DFT results

rhodium thermal ALD on Rh(111), precursor RhCl₃, second reactant NH₃, third reactant H₂, doses: 10 Pa for 2 s then 100 Pa for 10 s then 100 Pa for 10 s, with 5 s purges by a mean-field microkinetic model on rev-vdW-DF2 (worse than guessing on published processes) (remark: this model missed its lab check; no growth of Rh; that may be false, as this functional puts deposition too far uphill; growth may be false, as a reactant would probably just condense) → net growth per cycle of rhodium at a deposition temperature of 100 °C 0.00 atoms/nm²